{"compound": "gaseous Mo(C2H4)(CO)4⁻", "system": "doublet, anion of: tetracarbonyl(ethylene)molybdenum", "method": "ωB97X-D3(BJ)", "Hirshfeld partial charge on molybdenum [e]": 0.19, "q_Hirshfeld(C2H4) [e]": -0.28, "Hirshfeld q_min(CO ligand) [e]": -0.26, "highest sum of the C and O Hirshfeld charges within one carbonyl ligand [e]": -0.20, "net Hirshfeld spin population at the Mo site": 0.33, "Hirshfeld spin population on the ethylene ligand": 0.21}
{"compound": "one Ar atom on free-standing monolayer 1H-MoS2 with one Mo vacancy", "method": "r²SCAN+rVV10", "remark": "r2SCAN+rVV10 missed its lab check on the few such cases measured", "ΔETS for permeation (vs. free gas) [eV]": 4.20, "energy of physisorption (negative if energetically favourable) [eV]": -0.092}
{"compound": "the gas-phase reaction V(SMe)4 → V(SMe)3 + SMe", "method": "CCSD(T)//PBE0-D3(BJ)", "remark": "not checked against measurements", "enthalpy of bond dissociation at 298 K [kJ mol⁻¹]": 261.0}
{"compound": "amorphous GaZnO_x (Ga/Zn = 5/1)", "system": "random atom, defect-free", "method": "LAK ΔSCF on r²SCAN geometries", "remark": "not checked against measurements; a learned potential made the glass", "O 1s core-level binding energy shift relative to the O average in the defect-free film (maximum over 16 sites) [eV]": 0.82, "dispersion (1 s.d.) of oxygen 1s core-level shifts among 16 sites [eV]": 0.50, "site-averaged oxygen 1s core-electron binding energy shift (ΔCEBE) for the 4 sites bonded to 2 gallium and 1 zinc atoms, relative to the oxygen mean in the defect-free film [eV]": -0.03, "O 1s BE shift vs. the defect-free film's O mean (average of the 7 sites with 3 Ga as bonded neighbors) [eV]": 0.31, "average Zn 2p binding energy shift of 4 sites with respect to the Zn average in the defect-free film [eV]": -0.35, "Zn 2p core-level shift (CLS) from the mean Zn 2p BE of the defect-free film, minimum across 4 sites [eV]": -0.57}